With r²SCAN, we obtain for HfCuGe (Pnma) a shear modulus of 77 GPa and a Young's modulus of 199 GPa.
With r²SCAN, we obtain for yttrium gold telluride (Y₂AuTe) (Cmcm) an E<sub>form</sub> of -1.2 eV/atom.
Calculations on a Bi-on-Ge antisite (Bi<sub>Ge</sub>) in Bi<sub>2</sub>Ge<sub>2</sub>S<sub>5</sub> (P-3m1) with a hydrogen-like model (on r²SCAN+rVV10's band mass) (remark: a hydrogen-like estimate) yield a HSE06 donor charge transition level below the conduction band minimum of 0.00 eV and a HSE06 energy separation between the deepest defect level and the nearest band edge of 0.00 eV.
With HSE06+TS (on r²SCAN+rVV10's structures), we obtain for CrSiTe<sub>3</sub> (chromium silicon tritelluride) (R-3) (scheme: MBD-FI, parts: layers) an exfoliation energy per unit area (HSE06+TS-vdW) of 20.33 meV Å⁻².
Calculations on the (0001) face of 2H-niobium(IV) sulfide with rev-vdW-DF2 yield a work function φ of 6.3 eV.
Calculations on Sm16Zn7AlSb32 (I-42m) with r²SCAN+rVV10 (remark: 4f moments left out) yield a net magnetization of 0.0 μB per atom.
Calculations on Mg8Hg7ZnO16 (C2/m) with B3LYP yield a calculated band gap including spin-orbit coupling of 3.69 eV, a theoretical density of 7.29 g/cm^3 and an energy above the lowest-energy combination of other phases of 46 meV/atom.
Calculations on the (110) face of pyrochlore gadolinium hafnate with the study of adsorption in HSE06+D4 (starting from r²SCAN's structures) yield an adsorption energy E<sub>ads</sub> of H<sub>2</sub>O calculated using HSE06 with the D4 dispersion correction of -1.04 eV.
With HSE06, we obtain for Ca<sub>7</sub>ZnV<sub>8</sub>O<sub>16</sub> (C2/m) a calculated electronic band gap of 2.5 eV.
Calculations on Te<sub>2</sub>SeO<sub>7</sub> (Pmn2<sub>1</sub>) with r²SCAN+rVV10 yield an ECS flatness of 1.52, a Wulff area ratio A<sub>hkl</sub>/A<sub>total</sub> for the dominant form of 43 %, a Wulff-averaged surface energy of 0.51 J/m2 and a ΔE<sub>f</sub> (5 nm particle) of -0.870 eV/atom.
With r²SCAN+U, we obtain for V<sub>6</sub>O<sub>13</sub> (hexavanadium tridecaoxide) (Cm) (remark: the magnetic order is undecided) a maximum local magnetic moment of 0.94 μB, a saturation magnetization of 0.21 T, a magnitude of the spin polarisation P at the Fermi energy of 100 % and an energy gain of the FM state over the most stable alternative spin configuration of 1 meV per magnetic atom.
Calculations on Pd<sub>4</sub>Cu<sub>3</sub>Ge (I4/mmm) with r²SCAN yield a V/N of 13 Å^3/atom.
Calculations on Hf2TiN (C2221) with r²SCAN yield an E<sub>form</sub> of -1.0 eV/atom.
With r²SCAN, we obtain for La4IrAg (F-43m) a net magnetization of 0.0 μB per atom.
Calculations on the (111) face of Zr (zirconium) (Fm-3m) (slab: large) with RPBE yield a DFT (RPBE) adsorption energy for H* of -0.97 eV, a ΔE<sub>ads</sub>(OH) at the RPBE level of -2.20 eV and an energy of adsorption of H minus that of OH using the Hammer–Hansen–Nørskov revised PBE (RPBE) functional of 1.23 eV.
Calculations on the (112) surface of Nd2ZnSb4 (P-4m2) with r²SCAN+rVV10 yield a γ<sub>surf</sub> of 0.9 J/m2.
Calculations on Sc in an interstitial position (Sc<sub>i</sub>) in SiSeS (P2<sub>1</sub>/c) with the study of a defect (r²SCAN+rVV10, against HSE06's band edges) yield a defect formation energy at mid-gap under the most favorable growth conditions of 3.01 eV and an interstitial E<sub>f</sub> at E<sub>F</sub> = E<sub>g</sub>/2 (elemental chemical potential) of -0.83 eV.
With r²SCAN, we obtain for Ra<sub>2</sub>Nb<sub>5</sub>O<sub>9</sub> (P4/mmm) an elongation of the equilibrium crystal shape of 1, an ECS flatness of 1.242, a Wulff area ratio A<sub>hkl</sub>/A<sub>total</sub> for the dominant form of 34 %, a Wulff-averaged surface energy of 1.28 J/m2, a ΔE<sub>f</sub> (5 nm particle) of -2.615 eV/atom and a sphericity of the equilibrium crystal shape of 0.88.
With r²SCAN+rVV10, Reuss's bound at 300 K, we obtain for TaBSe (R-3m) a bulk modulus (Reuss bound) at 300 K calculated with r²SCAN of 54.0 GPa.
Calculations on the (101) face of Ca<sub>2</sub>Pt<sub>3</sub>Sn<sub>5</sub> (Pnma) with r²SCAN yield a γ<sub>surf</sub> of 0.9 J/m2.
Calculations on CaRhBi (Pnma) with r²SCAN yield a V/N of 23 Å^3/atom.
Calculations on the (110) face of Ti<sub>3</sub>Ge (I-4) with r²SCAN yield an oxygen adsorption energy calculated with the r²SCAN functional of -3.353 eV.
With r²SCAN, we obtain for OsSi<sub>7</sub>O<sub>16</sub> (C2) an E<sub>form</sub> of -2.7 eV/atom.
Calculations on InNb<sub>3</sub>O<sub>9</sub> (P2<sub>1</sub>) with DD-r²SCANH with spin-orbit coupling yield a calculated electronic band gap of 4.8 eV.